{"compound": "Al7 Ga1 N8", "space_group": "Cm, #8", "system": "substitutional Si on the Ga site, alloy with ordered site occupancies", "method": "HSE06 + a hydrogenic model with r²SCAN's band mass", "remark": "the host's gap may be too narrow; this method missed its lab check", "(+/0) defect level above the top of the valence band [eV]": 5.17, "(+/0) defect level below the bottom of the conduction band [eV]": 0.06}
{"compound": "ZB gallium monoarsenide", "system": "substitutional Ti on the Ga site, total magnetic moment 1 μB for q = 0 and 2 μB for q = -1", "experiment": "GaAs (F-43m): defect level above the valence band 1.29 eV (for Ti, acceptor (-/0), substitutional on cation site)", "method": "r2SCAN", "remark": "one charge would lose its carrier to a band; this method missed its lab check", "(0/-) defect level above the top of the valence band [eV]": 0.99, "(0/-) defect level below the bottom of the conduction band [eV]": -0.03}
{"compound": "α-quartz silicon(IV) oxide", "space_group": "P3_221, #154", "system": "substitutional Nb on the Si site", "method": "DD-RSH-CAM", "remark": "less sure for a partly filled d or f shell; the host's gap may be too wide; this method missed its lab check", "(+/0) defect level above the top of the valence band [eV]": 6.48, "(+/0) defect level below the bottom of the conduction band [eV]": 4.44}
{"compound": "monoclinic hafnium dioxide", "space_group": "P2_1/c, #14", "system": "substitutional S on the O site, 3-coordinate O site, mean O–Hf bond length 2.08 Å, spin-only moments 0 μB (charge 0) and 1 μB (charge -1)", "method": "HISS", "remark": "this method missed its lab check", "(0/-) defect level above the top of the valence band [eV]": 6.35, "(0/-) defect level below the bottom of the conduction band [eV]": 0.23}
{"compound": "rutile SnO2", "space_group": "P42/mnm", "system": "interstitial As", "method": "G₀W₀@r²SCAN + r²SCAN relaxation energies", "remark": "a lower state may be missing; an unsure finite-size correction; the host's gap may be too narrow; the guest may have taken a host atom's site; not converged with the cell's size; not checked against measurements", "(5+/3+) defect level above the top of the valence band [eV]": 1.20}
{"compound": "β-trisilicon tetranitride", "system": "substitutional As on the N site, N site surrounded by 3 Si atoms averaging 1.73 Å away, m_tot(q = +1) = 1 μB, m_tot(q = 0) = 0 μB, q = 0 not in its ground-state configuration", "method": "HISS", "remark": "one charge is never the lowest (negative U); this method missed its lab check", "(+/0) defect level above the top of the valence band [eV]": 2.84, "(+/0) defect level below the bottom of the conduction band [eV]": 3.78}
{"compound": "Ti on Te's site in free-standing monolayer 2H-MoTe2", "method": "r²SCAN+rVV10+SOC", "remark": "the same atoms are lower as another defect; such values missed their lab check", "(0/-) defect level above the top of the valence band [eV]": 1.08, "(0/-) defect level below the bottom of the conduction band [eV]": -0.04, "position of the 0/-1 defect transition level relative to E_vac [eV]": -3.87}
{"compound": "Ti_ad on free-standing ML β-Sb", "method": "dielectric-dependent range-separated hybrid r²SCAN", "remark": "such values missed their lab check", "(+/0) defect level above the top of the valence band [eV]": 0.84, "(+/0) defect level below the bottom of the conduction band [eV]": 1.69, "position of the +1/0 defect transition level relative to E_vac [eV]": -4.79, "(0/-) defect level above the top of the valence band [eV]": 1.80, "(0/-) defect level below the bottom of the conduction band [eV]": 0.72, "position of the 0/-1 defect transition level relative to E_vac [eV]": -3.82}
{"compound": "Si-for-N substitution in a suspended h-BN monolayer", "method": "r²SCAN+rVV10+SOC", "remark": "such values missed their lab check", "(+/0) defect level above the top of the valence band [eV]": -0.23, "position of the +1/0 defect transition level relative to E_vac [eV]": -6.27, "(0/-) defect level above the top of the valence band [eV]": 2.70, "position of the 0/-1 defect transition level relative to E_vac [eV]": -3.35}
{"compound": "Cl-site Bi in free-standing BiOCl single layer", "method": "dielectric-dependent range-separated hybrid r²SCAN", "remark": "such values missed their lab check", "(0/-) defect level above the top of the valence band [eV]": 3.14, "(0/-) defect level below the bottom of the conduction band [eV]": 1.79, "position of the 0/-1 defect transition level relative to E_vac [eV]": -5.66, "(-/2-) defect level above the top of the valence band [eV]": 3.48, "(-/2-) defect level below the bottom of the conduction band [eV]": 1.46, "position of the -1/-2 defect transition level relative to E_vac [eV]": -5.33}
{"compound": "zinc-blende SiGe", "space_group": "F-43m", "system": "P on Ge's site next to Sb on Si's site, an ordered alloy, in its lowest form at each charge", "method": "DD-r²SCAN", "remark": "not checked against measurements", "(+/0) defect level above the top of the valence band [eV]": 0.60, "pressure coefficient of the (+1/0) charge transition level with respect to the valence band edge [meV/GPa]": -5, "shift per unit pressure of the (+1/0) trap depth measured from the conduction band edge, EC − ET [meV/GPa]": -12}
{"compound": "diamond (carbon)", "system": "substitutional Al dopant, total magnetic moment 2 μB for q = +1 and 1 μB for q = 0", "method": "DD-r²SCAN", "(+/0) defect level above the top of the valence band [eV]": 0.17, "(+/0) defect level below the bottom of the conduction band [eV]": 5.41}
{"compound": "diamond-cubic germanium", "space_group": "Fd-3m, #227", "system": "C–vacancy pair, total magnetic moment 2 μB for q = -2 and 1 μB for q = -3", "method": "HISS", "remark": "the spin is unsure; this method missed its lab check", "(2-/3-) defect level above the top of the valence band [eV]": 0.83, "(2-/3-) defect level below the bottom of the conduction band [eV]": 0.23}
{"compound": "tetragonal barium titanium oxide", "system": "substitutional In on the Ba site", "method": "HSE06", "remark": "the perfect host is probably unstable at 0 K; the host's gap is unsure; this method missed its lab check", "(+/0) defect level above the top of the valence band [eV]": 2.48, "(+/0) defect level below the bottom of the conduction band [eV]": 0.89, "(0/-) defect level above the top of the valence band [eV]": 2.72, "(0/-) defect level below the bottom of the conduction band [eV]": 0.65}
{"compound": "N on O's site in amorphous In-Ga-Zn oxide (In:Ga:Zn = 2:2:1)", "system": "at an O site originally bonded to Ga at 1.89 Å, In at 2.08 Å, In at 2.09 Å", "method": "HSE06", "remark": "a learned potential made the glass; not checked against measurements, and a related check on crystals missed; one site in one model", "(+/-) defect level above the top of the valence band [eV]": 2.03}
{"compound": "ZrO2", "space_group": "Pca21", "system": "Cu on Zr's site", "method": "HSE06", "remark": "less sure for a partly filled d or f shell; the carriers may be the host's own; a charge may not be stable; the host's gap may be too narrow; this method missed its lab check", "(4+/3+) defect level above the top of the valence band [eV]": 0.61, "(4+/3+) defect level below the bottom of the conduction band [eV]": 4.92}
{"compound": "free-standing 2H-WSe2 monolayer with W at the Se site", "method": "r²SCAN+rVV10+SOC", "remark": "such values missed their lab check", "(2+/+) defect level above the top of the valence band [eV]": -0.76, "(2+/+) defect level below the bottom of the conduction band [eV]": 2.17, "position of the +2/+1 defect transition level relative to E_vac [eV]": -5.85, "(+/0) defect level above the top of the valence band [eV]": 0.32, "(+/0) defect level below the bottom of the conduction band [eV]": 1.09, "position of the +1/0 defect transition level relative to E_vac [eV]": -4.77}
{"compound": "4H-carborundum", "space_group": "P6_3mc, #186", "system": "complex of substitutional As on the Si site and substitutional O on the C site, energetically preferred configuration in each charge state", "method": "DD-r²SCAN", "remark": "the pair may not be bound; its two charges lie on unlike sites or axes; not checked against measurements", "(3+/2+) defect level above the top of the valence band [eV]": 0.11, "pressure coefficient of the (+3/+2) charge transition level with respect to the valence band edge [meV/GPa]": 9, "shift per unit pressure of the (+3/+2) trap depth measured from the conduction band edge, EC − ET [meV/GPa]": -6}
{"compound": "trigonal yttrium oxide fluoride", "system": "substitutional Zn on the Y site", "method": "r²SCAN with HSE06 band edges", "remark": "the host's gap may be too narrow; the carriers probably lie mostly on the host's atoms; this method missed its lab check", "(+/-) defect level above the top of the valence band [eV]": 1.39, "(+/-) defect level below the bottom of the conduction band [eV]": 5.25}
{"compound": "free-standing 2H-WS2 monolayer with an adsorbed P atom", "method": "HSE06", "remark": "the same atoms are lower as another defect; such values missed their lab check", "(+/0) defect level above the top of the valence band [eV]": 0.48, "(+/0) defect level below the bottom of the conduction band [eV]": 1.88, "position of the +1/0 defect transition level relative to E_vac [eV]": -5.63, "(0/-) defect level above the top of the valence band [eV]": 2.08, "(0/-) defect level below the bottom of the conduction band [eV]": 0.29, "position of the 0/-1 defect transition level relative to E_vac [eV]": -4.04}
{"compound": "alpha-aluminium oxide", "system": "substitutional Rh on the Al site, total magnetic moment 2 μB for q = -2 and 1 μB for q = -3", "method": "HISS", "remark": "one charge is never the lowest (negative U); this method missed its lab check", "(2-/3-) defect level above the top of the valence band [eV]": 8.91, "(2-/3-) defect level below the bottom of the conduction band [eV]": 0.54}
{"compound": "Cl on As's site in free-standing monolayer arsenene (buckled honeycomb)", "method": "HSE06", "remark": "depends on the cell's size; the same atoms are lower as another defect; such values missed their lab check", "(+/0) defect level above the top of the valence band [eV]": -0.14, "(+/0) defect level below the bottom of the conduction band [eV]": 2.41, "position of the +1/0 defect transition level relative to E_vac [eV]": -5.99}
{"compound": "hafnium zirconate", "space_group": "Cmmm, #65", "system": "substitutional Si on the O site, at the 4g position coordinated by 1 Hf and 2 Zr atoms, mean bond length 2.10 Å", "method": "G₀W₀@r²SCAN + r²SCAN relaxation energies", "remark": "an unsure finite-size correction; the host's gap may be too narrow; not converged with the cell's size; not checked against measurements", "(6+/4+) defect level above the top of the valence band [eV]": 2.96}
{"compound": "LiNbO3-type lithium metatantalate", "system": "substitutional W on the Li site", "method": "r²SCAN with HSE06 band edges", "remark": "spin-orbit coupling matters here, and is left out; less sure for a partly filled d or f shell; a charge may not be stable; the host's gap is unsure", "(4+/3+) defect level above the top of the valence band [eV]": 3.48, "(4+/3+) defect level below the bottom of the conduction band [eV]": 1.96, "(3+/2+) defect level above the top of the valence band [eV]": 3.70, "(3+/2+) defect level below the bottom of the conduction band [eV]": 1.74}